DFT results

| Crystal | Case | Functional | Remark | Interatomic Cl-Sn distance in the activated complex (bond made by the reaction) [angstrom] | Interatomic Ti-F distance in the activated complex (bond made by the reaction) [angstrom] | Interatomic Ti-Cl distance in the activated complex (bond cleaved by the reaction) [angstrom] | Interatomic F-Sn distance in the activated complex (bond cleaved by the reaction) [angstrom] | Minimum possible magnitude of the TS imaginary frequency [cm-1] |
|---|---|---|---|---|---|---|---|---|
| SnF₄ (001) | ligand transfer F* + TiCl4 → Cl* + TiFCl3, which hands Cl to a top Sn atom (originally bonded to 6 F; already with 1 Cl in place of as many F), 1.65 nm² cell | r2SCAN+rVV10 | the saddle may be that of another motion | 2.54 | 1.92 | 3.80 | 2.07 | 35 |